Computed values

Calculations on a neutral Na atom interacting with a neutral Bi atom in vacuum (lowest-lying state found, measured from the free-atom dissociation limit) with scalar-relativistic Hartree-Fock (remark: not checked against measurements) yield a potential energy of interaction with the atoms 0.6 Å apart of 789.4 eV, a potential energy of interaction with the atoms 0.7 Å apart of 475.4 eV and a potential energy of interaction with the atoms 0.8 Å apart of 301.8 eV.
With DFT-LDA, we obtain for tetragonal (P42/nmc) ZrO2 with Ga on 12.5% of the cation sites and Ta on 12.5% of the cation sites (stress-free, one quasi-random Zr24Ga4Ta4O64 cell) (remark: not checked against measurements; the tetragonal cell is distorted, and is tetragonal only on average) an average ion-clamped dielectric constant ε∞ of 5.50.
With DFT (r2SCAN), we obtain for a vanadium dopant on a Si site in zinc-blende GeSi [F-43m] (modeled as ordered, net defect charge -1 e, N↑ − N↓ = 2) a direction-independent on-site spring constant k of vanadium of 12.2 eV/Å².
Calculations on Li4Sr3Sb4 [Immm] (r2SCAN-optimized geometry with lattice parameters a < b < c) with DFT (PBEsol) (remark: without dispersion, so weakly bound layers or chains may lie too far apart) yield a ρ₀λ product along a (constant mean free path approximation) of 88.3 ×10⁻¹⁶ Ω m², a ρ₀λ product along b (constant mean free path approximation) of 50.2 ×10⁻¹⁶ Ω m², a (ρ₀λ)_c, constant mean free path of 345 ×10⁻¹⁶ Ω m² and a ratio λ/⟨σ⟩ of mean free path to direction-averaged conductivity (constant λ) of 87.9 ×10⁻¹⁶ Ω m².